Calculated properties

Formula	Symmetry	Theory	Result
KBaTa2O6	Fm-3m	MACE-MPA-0 (machine-learned potential)	shear modulus (VRH average) 93.18 GPa; Hill-averaged Young's modulus 236.0 GPa; second-order elastic constant C11 326.6 GPa; second-order elastic constant C12 89.36 GPa; second-order elastic constant C44 79.23 GPa; Hill-averaged Poisson ratio 0.267
In2TeS4	C2/m	BEEF-vdW	shear modulus (VRH average) 6.46 GPa; Hill-averaged Young's modulus 16.32 GPa; Hill-averaged Poisson ratio 0.264